Relaxed structures from a DFT study of the aqueous cleavage of the Si-O bond of Si(OH)2-O in the ring Si(OH)2O(SiH2O)3 (a cluster model of SiO2) by HF; 3 further explicit waters

They can include metastable forms and fragments. Learned potentials proposed many of the starting structures.

An intermediate (1 F, 15 H, 9 O and 4 Si atoms, singlet), relaxed in B3LYP-D4 in a continuum of water:
29
pbc="F F F"
O -0.974 -2.858 0.434
Si -0.306 -1.379 0.099
O -0.152 -1.171 1.938
O 1.333 -1.129 0.012
Si 2.323 -0.602 -1.176
O 1.654 0.739 -1.883
Si 0.517 1.129 -3.018
O -0.921 1.362 -2.281
Si -2.002 0.82 -1.167
O -1.263 -0.023 0.024
F -0.418 -1.63 -1.604
O 1.04 1.041 2.604
O -2.41 -1.32 3.296
O 1.181 2.569 0.353
H -1.25 -3.352 -0.352
H 1.428 2.035 -0.425
H 3.589 -0.179 -0.553
H 2.536 -1.636 -2.209
H 0.921 2.408 -3.627
H 0.426 0.044 -4.015
H -3.009 -0.015 -1.855
H -2.627 2.003 -0.545
H -1.013 -1.227 2.452
H -3.112 -0.821 2.847
H 0.319 -0.317 2.219
H 1.138 1.603 1.793
H -2.746 -2.23 3.341
H 1.85 3.27 0.395
H 1.946 0.866 2.904
